DFT results

PET-MAD-S 1.6 (machine-learned potential) predicts that cubic AgAlCd<sub>2</sub> (No. 216) has a lowest q = 0 optical phonon frequency ν<sub>opt</sub> (minus sign if imaginary) of 67.95 cm⁻¹.

PET-OMAD-S (machine-learned potential) predicts that Ga6N5P (P3m1) has a volume of 12.6 Å^3/atom.